{"compound": "Si(111) with each topmost Si atom capped by a single H", "system": "band of the Si-Si stretch of Si bonded to three C and Si (mixed with the motion of the slab's own bonds; one mode per cell) at the reacting site after the step Si-H* + SiMe3(NMe2) → Si-SiMe3* + HNMe2, simulation cell of 1.2 nm²", "method": "rev-vdW-DF2", "remark": "the product may have lower forms; less sure, as it couples to atoms that were held", "harmonic wavenumber [cm-1]": 409}